First-principles data

CoMn2RuN4 (cobalt manganese ruthenium nitride) [P1, triclinic] | DFT-r2SCAN | elastic tensor component C44: 68.2 GPa | elastic tensor component C55: 67.2 GPa | elastic tensor component C66: 73.9 GPa | elastic tensor component C14: 1.8 GPa | elastic tensor component C15: 4.3 GPa | elastic tensor component C16: 0.9 GPa
BaSr7Mn2Ti6O24 [Amm2] | r²SCAN+U | elastic tensor component C11: 327 GPa | elastic tensor component C12: 105 GPa | elastic tensor component C13: 105 GPa | elastic tensor component C22: 349 GPa | elastic tensor component C23: 95.3 GPa | elastic tensor component C33: 342 GPa
Ba7Al4Si9 (barium aluminum silicide) [Fmm2, orthorhombic] | DFT-r2SCAN | elastic tensor component C44: 35.0 GPa | elastic tensor component C55: 29.7 GPa | elastic tensor component C66: 33.7 GPa
Fe5B2 (iron boride) [Cmmm, orthorhombic] | DFT-r2SCAN | elastic tensor component C44: 132 GPa | elastic tensor component C55: 161 GPa | elastic tensor component C66: 126 GPa